Computed values

crystal	symmetry	system	functional	remark	ionization energy [eV]
InAlS3	C2/m	sheet, 2 layers	LDA	-	6.72
AsSe2	C2/m	isolated sheet, 3 layers	PBEsol+D3	-	4.97
Cd4HgSeTe4 (010)	Cm	6.8 Å film	HISS	-	5.93
In3Al2N2P3	R3m	(11-20) surface, 7.6 Å film	r2SCAN	-	5.59
Ta2Cr2O11	R-3m	isolated sheet, 1 layer	LDA+U	-	8.49
ZrOTe	P4/nmm	isolated sheet, 1 layer	HSE06+D3	-	5.66
Sr2CuWO6	I4/m	(100) surface, 5.4 Å film	r2SCAN	-	5.19
InGaS2Se	Cmc21	sheet, 1 layer	LDA	-	6.71
Pb2O3 (001)	Pnma	11.7 Å film	rev-vdW-DF2	doubtful: the cells may differ in a second way, such as a distortion that only some of them made, so their differences needn't come from the stated change	5.29
LiBaBi (11-20)	P63/mmc	7.5 Å film	HSE06	-	3.53
PtN2	-	slab cut parallel to the (001) plane, about 12 Å thick, with Sb for the outermost N	TM	-	3.86
YAl3O6	-	slab cut parallel to the (100) plane, about 10 Å thick (on the ordered crystal's own axes), with In for the outermost Al	HSE06	doubtful: the cells may differ in a second way, such as a distortion that only some of them made, so their differences needn't come from the stated change	5.60
Al2Se3 (110)	Imm2	7.3 Å film	r2SCAN	-	6.51
La2YCu3O6 (110)	C2/m	10.8 Å film	r2SCAN	-	3.93
ordered In0.2Al0.8N (100)	I-4	3.5 Å film	HSE06	-	6.34
LaCrSe3 (010)	Pnma	7.9 Å film	HSE06	-	5.24
Cs2AgIrCl6	Fm-3m	(110) surface, 14.2 Å film	HSE06	-	6.39
BeCd2SeTe2	Imm2	(010) surface, 6.4 Å film	PBEsol	-	4.95
Rb2LiCrI6 (10-10)	P-3m1	6.8 Å film	PBEsol	-	5.23
MgLa2IrO6	P21/c	(010) surface, 5.6 Å film	HSE06	-	5.21
SrCu2Se2 (11-20)	P-3m1	6.2 Å film	r2SCAN+D3(BJ)	-	3.68
InAl2P2Sb (010)	Imm2	12.4 Å film	r2SCAN	-	4.63
ScCuOS	R-3m	(11-20) surface, 9.0 Å film	BEEF-vdW	-	5.21
ordered In0.875Ga0.125Se	-	Va_Se[0] (site 1 of 4) in a sheet, 32-atom cell	r2SCAN	doubtful	5.53
MgHg3SeTe3	R3m	(11-20) surface, 9.1 Å film	WC	-	5.32
Pb6STe5	P-3m1	(10-10) surface, 3.9 Å film	r2SCAN	-	4.63
α-NaSbS2 (001)	-	5.7 Å film	PBEsol+D3	-	5.01
Na2ZnPH	P21/m	(100) surface, 6.0 Å film	HISS	-	2.63
2H delafossite CuAlO2 (10-10)	-	12.3 Å film	PBEsol+U	-	5.19
MgPb4S4Se (110)	C2/m	11.6 Å film	r2SCAN	-	4.87
CaPtAs (110)	Pmc21	7.8 Å film	r2SCAN	-	3.55
Rb3AuI2	I4/mmm	(100) surface, 7.6 Å film	r2SCAN+D4	-	4.84